Calculated properties

When VB on GaN(10-10) is calculated with DFT (r2SCAN), the interfacial energy γ is 2.18 J/m^2.

We ran DFT (r2SCAN) on AlN(0001) with a ZrMo2 overlayer and found that its interfacial energy γ is 1.65 J/m^2.

We ran DFT (r2SCAN) on AlGaN2(000-1) with a LaGa2 overlayer and found that its interfacial energy γ is 0.83 J/m^2.

When β-Ga2O3(001) with a LaGa2 overlayer is calculated with DFT (r2SCAN), the interfacial energy γ is -0.58 J/m^2.

When ZnTe(001) with an Y overlayer is calculated with DFT (r2SCAN), the interfacial energy γ is -2.45 J/m^2.

We ran DFT (r2SCAN) on SiGe(110) with a TiCu overlayer and found that its interfacial energy γ is -0.21 J/m^2.

We ran DFT (r2SCAN) on HfIr3 on Si(110) and found that its interfacial energy γ is -0.26 J/m^2.

We ran DFT (r2SCAN) on AlP(110) with a TiAl3 overlayer and found that its interfacial energy γ is 1.40 J/m^2.

When 6H-SiC(0001) with a HfPd3 overlayer is calculated with DFT (r2SCAN), the interfacial energy γ is 1.59 J/m^2.

We ran DFT (r2SCAN) on InAs(110) with a Re overlayer and found that its interfacial energy γ is 1.40 J/m^2.

When ZnTe(110) with a Hf3Ge2 overlayer is calculated with DFT (r2SCAN), the interfacial energy γ is 0.92 J/m^2.

When 3C-SiC(110) with an YPd3 overlayer is calculated with DFT (r2SCAN), the interfacial energy γ is 1.66 J/m^2.

We ran DFT (r2SCAN) on 4H-SiC(000-1) with a Mo overlayer and found that its interfacial energy γ is 1.80 J/m^2.

When Ni2In3 on AlN(10-10) is calculated with DFT (r2SCAN), the interfacial energy γ is 2.16 J/m^2.

When Si(110) with an Y3Si5 overlayer, with Ba segregation is calculated with DFT (r2SCAN), the interfacial energy γ is 0.60 J/m^2.

We ran DFT (r2SCAN) on InP(110) with a Ni2Ga3 overlayer and found that its interfacial energy γ is 1.00 J/m^2.

When CoSn2 on AlAs(110) is calculated with DFT (r2SCAN), the interfacial energy γ is 0.85 J/m^2.

When Si(100) with a PtSi overlayer, with Zn segregation is calculated with DFT (r2SCAN), the interfacial energy γ is 0.78 J/m^2.

We ran DFT (r2SCAN) on Pt3Sn on Ge(111) and found that its interfacial energy γ is -1.47 J/m^2.

We ran DFT (r2SCAN) on AlGaSb2(001) with an OsO2 overlayer and found that its interfacial energy γ is -5.40 J/m^2.

When CdZnTe2(001) with a Bi overlayer is calculated with DFT (r2SCAN), the interfacial energy γ is 0.51 J/m^2.

When AlAs(001) with a MgAu overlayer is calculated with DFT (r2SCAN), the interfacial energy γ is 0.84 J/m^2.

We ran DFT (r2SCAN) on TiB on CdTe(001) and found that its interfacial energy γ is 1.33 J/m^2.

We ran DFT (r2SCAN) on AlGaN2(10-10) with a ScP overlayer and found that its interfacial energy γ is 1.55 J/m^2.

When CdZnTe2(001) with a Mo2S3 overlayer is calculated with DFT (r2SCAN), the interfacial energy γ is 0.32 J/m^2.

We ran DFT (r2SCAN) on InGaAs2(001) with a TaIr overlayer and found that its interfacial energy γ is 1.26 J/m^2.

We ran DFT (r2SCAN) on 4H-SiC(0001) with a ScGa2 overlayer and found that its interfacial energy γ is 1.53 J/m^2.

We ran DFT (r2SCAN) on BP(001) with a ScGa overlayer and found that its interfacial energy γ is 0.43 J/m^2.

We ran DFT (r2SCAN) on 3C-SiC(100) with a PtGe2 overlayer and found that its interfacial energy γ is 0.82 J/m^2.

We ran DFT (r2SCAN) on Ge(111) with a TaB overlayer and found that its interfacial energy γ is 1.66 J/m^2.

When AlGaN2(000-1) with a K overlayer is calculated with DFT (r2SCAN), the interfacial energy γ is 1.76 J/m^2.

We ran DFT (r2SCAN) on GaN(0001) with a WC overlayer and found that its interfacial energy γ is 2.08 J/m^2.